Calculated properties

Calculations on a (101̄2)-oriented Hf₂SnN MAX phase surface (space group P6₃/mmc) with DFT-r2SCAN yield a γ_surf of 1.45 J m-2.
With DFT-r2SCAN, we obtain for a (0001)-oriented RbAc₆P₅Te₂ surface (space group R3̄m) a γ_surf of 0.41 J m-2.
Calculations on a (1 1 2)-oriented TaIr₂AlSb₂ surface (space group I4̄2d) with r2SCAN+rVV10 yield a γ_surf of 1.76 J m-2.
With r2SCAN+rVV10, we obtain for the (02-21) surface of TlBO2 (space group R-3c) a γ_surf of 0.32 J m-2.
Calculations on a (0001)-oriented Zr₁₆Al₄C₁₃S₇ surface (space group P3m1) with DFT-r2SCAN yield a γ_surf of 0.04 J m-2.
With DFT-r2SCAN, we obtain for a (101̄7)-oriented Ni₃Ga₂Si₃ surface (space group R3̄m) (spin-unpolarized) a γ_surf of 1.25 J m-2.
Calculations on a (1 1 1)-oriented Ca₃IrC₄ surface (space group C2/m) with r2SCAN+rVV10 yield a γ_surf of 0.84 J m-2.
Calculations on a (101̄0)-oriented ScPb₂ surface (space group P6₂22) with DFT-r2SCAN yield a γ_surf of 0.55 J m-2.
With DFT-r2SCAN, we obtain for a (1 1 2)-oriented Er₆Cu₂Al surface (space group Immm) a γ_surf of 1.30 J m-2.
With DFT-r2SCAN, we obtain for a (0 0 1)-oriented Na₂CuSbS₄ surface (space group I4̄) a γ_surf of 0.35 J m-2.
Calculations on the (331) surface of 3C-SiC (space group F-43m) with DFT-r2SCAN (remark: may be polar) yield a γ_surf of 3.73 J m-2. As measured, SiC (phase not stated) has a mean surface energy of 2.8 J/m² (ceramic).
With r2SCAN+rVV10, we obtain for the (010) surface of Mg2SnGeP4 (space group Pc) a γ_surf of 0.81 J m-2.